DFT results

amorphous SiO₂ with 4.1×10¹⁴ OH/cm², reaction O-H* + B2H6 → O-BH2* + BH3* + H2 (with further changes of bonds), A = 1.45 nm², P = 10 Pa / transition-state theory on HSE06-D3(BJ)//r²SCAN+rVV10 (remark: not checked against measurements; one patch of a glass that a learned potential made; other bonds change too; the slab has a lower form) / Arrhenius desorption energy E_des of the gaseous product, T = 250 °C: 0.11 eV / log10 k_des (k_des in s⁻¹) for the gaseous product at 250 °C: 11.3